Computed values

Q: What does PBEsol give for Fe6Pt5Ni (Immm, #71) ((100) plane strained biaxially by +1%)?
A: The distance from Pt to its farthest first-shell neighbor is 2.755 Å and the ε⊥ (normal to the (100) plane) is -1.227 %.

Task: estimate the HSE06+D3 result for ZrPt2Se6 (C2/m, #12) ((001) plane strained biaxially by +1.2%).
Answer: distance from Pt to its farthest first-shell neighbor 2.565 Å

Task: estimate the r2SCAN result for Pt3Si (C2/m) (-1.5% biaxial strain in the (001) plane).
Answer: distance from Pt to its farthest first-shell neighbor 3.164 Å and ε⊥ (normal to the (001) plane) 2.062 %

Task: estimate the PBEsol result for La2Pd3PtAgGa3 (Cm, #8) ((001) plane strained biaxially by -3%).
Answer: distance from Pt to its farthest first-shell neighbor 2.995 Å and ε⊥ (normal to the (001) plane) 3.976 %

Q: What does PBEsol give for Co2Pt2NiAl5 (Amm2) (+2.4% uniaxial strain along [010])?
A: The distance from Pt to its farthest first-shell neighbor is 3.146 Å and the average strain perpendicular to the loading direction is -0.987 %.

Q: What does PBEsol give for Fe4PtPdNi2 (Cmmm, #65) (at p = 5 GPa)?
A: The distance from Pt to its farthest first-shell neighbor is 2.596 Å and the ΔV/V is -2.162 %.

Q: What does r2SCAN give for PtAg3Cu4 (Pmm2) (+0.5% biaxial strain in the (100) plane)?
A: The distance from Pt to its farthest first-shell neighbor is 2.854 Å and the ε⊥ (normal to the (100) plane) is -0.691 %.

Q: What does r2SCAN give for V2Pt3 (Immm, #71) (at p = 4.5 GPa)?
A: The distance from Pt to its farthest first-shell neighbor is 2.781 Å and the ΔV/V is -1.645 %.